Simulation summary

Within r²SCAN, sigma-5 (210)[001] symmetric tilt grain boundary in fcc Cu with V impurity (replacing Cu at the most open boundary site, coverage of one solute atom per 0.86 nm²) (remark: this method missed its lab check) is found to have a solute binding energy relative to a substitutional site in bulk Cu, negative if bound of -0.29 eV.